Task: estimate the MS2 result for neutral Hf_Ba in barium hafnium sulfide (Pm-3m) (40-atom supercell, referenced to the pure elements) (remark: doubtful: it includes the strain energy of another functional's geometry).
Answer: formation energy 7.95 eV

Q: What does r²SCAN give for neutral v_C in Zr3C2 (R-3c) (C-rich limit, 30-atom supercell)?
A: The formation energy is 1.75 eV.

Task: estimate the GGA-PBE result for neutral Se_i in selenium (P3121) (referenced to the elemental phases, 27 atoms per supercell, biaxial ε∥ = -0.8% in (0001)) (remark: doubtful).
Answer: formation energy 1.99 eV

Task: estimate the SevenNet-0 (machine-learned potential) result for neutral Hf_Ti in hafnium titanate (C2/m) (36-atom supercell, referenced to the pure elements).
Answer: formation energy -1.35 eV

Q: What does GGA-PBEsol give for a neutral Si vacancy (site 8 of 8) in Si2GeN4 (P1) (28-atom cell, from the pure elements)?
A: The formation energy is 11.95 eV.

Q: What does GGA-PBE give for neutral As_Al (next to 3 As and 1 P) in Al5PAs4 (I-4) (30-atom supercell, referenced to the pure elements) (remark: doubtful: it includes the strain energy of another functional's geometry)?
A: The formation energy is 2.39 eV.

Task: estimate the r2SCAN+rVV10 result for neutral Al_In in AlInN2 (R-3m) (28-atom supercell, referenced to the pure elements) (remark: doubtful: it includes the strain energy of another functional's geometry).
Answer: formation energy -2.59 eV

Task: estimate the RPBE result for neutral v_N in TiHf2C2N (I4mm) (30-atom supercell, referenced to the pure elements) (remark: doubtful: it includes the strain energy of another functional's geometry).
Answer: formation energy 3.29 eV

Q: What does r²SCAN give for neutral Sb_Te (next to 3 Sb) in BiSb3Se3Te3 (P1) (30-atom supercell, referenced to the pure elements) (remark: doubtful: it includes the strain energy of another functional's geometry)?
A: The formation energy is 0.78 eV.

Q: What does SevenNet-0 (machine-learned potential) give for neutral v_C in ZrTaC2 (R-3m) (28-atom supercell, referenced to the pure elements)?
A: The formation energy is 1.27 eV.

Task: estimate the PET-OMat-S (machine-learned potential) result for neutral v_Ta in TaNb3C3 (R3m) (biaxial ε∥ = +1.5%, (0001) plane in the ordered lattice's basis, cell size 28 atoms, μi at pure-element values).
Answer: formation energy 3.68 eV

Task: estimate the LDA result for a neutral Se vacancy (next to 3 W) in WMoSe4 (P-6m2) (24-atom cell, from the pure elements) (remark: doubtful: it includes the strain energy of another functional's geometry).
Answer: formation energy 3.32 eV